formula; space group; method; ⟨d_NN⟩ (Si site, 4-fold coordination) [Å]
monoclinic As6 Si1 Sn5; Cm; r2SCAN+D3(BJ); 2.484
monoclinic As4 Mg1 Si2 Zn1; Pc; DFT-HSE06; 2.362